Calculations on a N substitutional on C (site 2 of 2) in C₃GeSi₄ (No. 25) (N doping level: 8.33%) with PBEsol (remark: doubtful: the cells may differ in a second way, such as a distortion that only some of them made, so their differences needn't come from the stated change) yield an average DOS within approximately ±0.4 eV of the Fermi level of 0.098 states/eV per atom. Calculations on a S substitutional on C in alpha-CTa₂ (1 of 9 replaced) with PBEsol yield an average DOS within approximately ±0.4 eV of the Fermi level of 0.336 states/eV per atom. Calculations on a neutral F interstitial in LaIrSbO6 (P312) (27-atom cell) with r²SCAN-L yield an average DOS within approximately ±0.4 eV of the Fermi level of 0.344 states/eV per atom, a degree of spin polarisation around E_F of -49.78 %, a net μ_spin per cell of 4.001 Bohr magnetons and a maximum atom-resolved spin moment of 0.782 Bohr magnetons. With PBEsol, we obtain for Ta3NbCo8 (P3m1) an average DOS within approximately ±0.4 eV of the Fermi level of 1.427 states/eV per atom, a degree of spin polarisation around E_F of -3.14 % and a maximum atom-resolved spin moment of 0.193 Bohr magnetons.